Calculations on Pb4ZrTi3O12 (I4mm) with r2SCAN yield a formation energy of -2.58 eV/atom.

Calculations on cubic FeCo(110) deposited on tetragonal SrHCl(001) with r²SCAN+rVV10 (remark: this method failed a lab check: work of separation) yield a work of separation of 0.559 J/m².